First-principles data

Compound, Symmetry, Theory, Average electron effective mass [mₑ]
K2Ca3Si3O10, P-1, r2SCAN, 0.53
CaBiCuSe3, P2_1/m, r2SCAN+rVV10, 0.38
C6O3N6, P2_1, r2SCAN+rVV10, 3.10
BaGd2PtO5, P4/mbm, r2SCAN, 1.20
C6H11N3, C2/c, r2SCAN+rVV10, 5.10
Rb2NbCl6, Fm-3m, r2SCAN+rVV10, 2.70
Na2SrP2S6·8H2O, C2/c, r2SCAN+rVV10, 1.20
Cs2PbCl2F2, I4/mmm, r2SCAN+rVV10, 0.65
K2LiBS3, C2, r2SCAN, 3.20
AgNb13O33, C2, r2SCAN, 0.99
Ba2CaWO6, I4/m, r2SCAN, 0.90
Ni2Sc2O7, Fd-3m, r2SCAN+U, 0.98